DFT results

| Compound | System | Functional | Remark | Excess normal force per unit width per face along the 5.13 Å cell edge (positive in tension) [N/m] | Excess stress per surface transverse to the 5.13 Å cell edge (positive values tensile) [N/m] | Absolute excess shear stress per surface along the 5.13 Å lattice vector [N/m] |
|---|---|---|---|---|---|---|
| slab model of the monoclinic ZrO2 (010) surface (P21/c, free-standing, 4 cation layers) | clean surface | r2SCAN+rVV10 | not checked against measurements; the film left that phase as it relaxed, and what it became depends on the search | 2.03 | 5.69 | 0.69 |